SnNb2O6 (tin niobate) [C2/c], (001) facet, 5.6 Å thick film by HSE03 (remark: doubtful: the cells may differ in a second way, such as a distortion that only some of them made, so their differences needn't come from the stated change) → conduction band minimum below the vacuum level 3.64 eV
theta-aluminum oxide(100) surface, 11.5 Å thick film by r2SCAN → conduction band minimum below the vacuum level 1.94 eV [observed: Al2O3 (amorphous): electron affinity = 3 eV]
Br2CsIn(001) surface [C2/c], 10.0 Å thick film by PBEsol → conduction band minimum below the vacuum level 2.17 eV
Ag2BaSe2SiTe2(100) surface [C2], 11.0 Å thick film by PBEsol (remark: doubtful: the cells may differ in a second way, such as a distortion that only some of them made, so their differences needn't come from the stated change) → conduction band minimum below the vacuum level 3.90 eV
AlCNSi(11-20) surface [P3m1], 7.7 Å thick film by HSEsol → conduction band minimum below the vacuum level 2.90 eV
CdO2Rb2(001) surface [Pbcn], 6.3 Å thick film by SG4 → conduction band minimum below the vacuum level 1.04 eV
CdCN2 (cadmium cyanamide) [I-42d], (110) facet, 10.3 Å thick film by HSE06 → conduction band minimum below the vacuum level 3.20 eV
In2O5Sr2(100) surface [C2/m], 9.6 Å thick film by r2SCAN+rVV10 → conduction band minimum below the vacuum level 2.38 eV
ReSeTe [P-1], sheet, 2 layers by rev-vdW-DF2 → conduction band minimum below the vacuum level 3.94 eV
CdRb2SnTe4(100) surface [I-42m], 13.1 Å thick film by HISS → conduction band minimum below the vacuum level 3.88 eV
CsTlTeSe2 [C2/m], (010) surface, 5.4 Å film by r2SCAN+rVV10 → conduction band minimum below the vacuum level 2.51 eV
Fe2P2O7 (ferrous pyrophosphate) [P21/c], (010) facet, 14.7 Å thick film by HSE06 → conduction band minimum below the vacuum level 2.40 eV
AgRbS3, thin (001)-oriented layer, ~10 Å thick, indexed on the ordered crystal's axes, outermost S replaced by Te by r2SCAN → conduction band minimum below the vacuum level 3.37 eV
Cl6GeScTl, thin (11-20)-oriented layer, ~10 Å thick, indexed on the ordered crystal's axes, outermost Cl replaced by Br by vdW-DF3-opt2 → conduction band minimum below the vacuum level 3.87 eV
CsYbI3 [Pnma], (100) surface, 8.6 Å film by PBEsol → conduction band minimum below the vacuum level 2.48 eV
ClLaSe(100) surface [Pnma], 18.8 Å thick film by LDA → conduction band minimum below the vacuum level 4.95 eV
Ag2Cr2S6Sb(010) surface [C2/m], 16.1 Å thick film by HSE06 → conduction band minimum below the vacuum level 4.35 eV
GeSbTe3 [R-3], sheet, 1 layer by rVV10 → conduction band minimum below the vacuum level 4.51 eV
Ag2Cu2O6Te, thin (010)-oriented layer, ~9 Å thick, indexed on the ordered crystal's axes, outermost Cu replaced by Co by PBEsol → conduction band minimum below the vacuum level 4.64 eV
Pb4SSe4Sn(100) surface [I4/m], 9.5 Å thick film by r2SCAN → conduction band minimum below the vacuum level 3.54 eV
LiNaO2Zn(100) surface [C2/m], 21.1 Å thick film by PBEsol → conduction band minimum below the vacuum level 2.34 eV
HNSr(110) surface [I4mm], 7.9 Å thick film by rev-vdW-DF2 → conduction band minimum below the vacuum level 1.91 eV
Hg5Se3Te2(010) surface [Imm2], 11.1 Å thick film by LDA → conduction band minimum below the vacuum level 4.88 eV
Br6Ca2Pb, 2D form by HSE06 → conduction band minimum below the vacuum level 3.21 eV